Computed values

GeHf3O8 (C2, #5), neutral Va(Hf) defect (site 1 of 2), 24-atom host supercell / PBE (remark: doubtful) / total spin moment per cell: 2 μB
Pb7S6Se (C2/m), (100) surface, 8.6 Å film / LDA (remark: doubtful: it includes the strain energy of another functional's geometry) / surface energy σ: 0.5 J m⁻²